[DFT-r2SCAN] ZB indium phosphide, v_P–N_P center, net charge +3 e: Bader charge of In (one atom 5.0 Å from the defect's centre) = 0.76 e, Bader charge of P (mean over 4 atoms 5.4 Å from the defect's centre) = -0.82 e, Bader charge of P (one atom 6.2 Å from the defect's centre) = -0.81 e
[DFT-r2SCAN] cubic indium(III) oxide, Mg_In–Mg_In center, charge state 0, at the In site coordinated by 6 O at 2.13–2.23 Å: Bader charge of In (one atom 3.0 Å from the defect's centre) = 1.92 e, Bader charge of O (one atom 3.1 Å from the defect's centre) = -0.77 e, Bader charge of O (one atom 3.5 Å from the defect's centre) = -1.35 e, Bader charge of O (one atom 3.8 Å from the defect's centre) = -1.33 e, Bader charge of In (one atom 4.3 Å from the defect's centre) = 1.93 e, Bader charge of In (one atom 4.4 Å from the defect's centre) = 1.92 e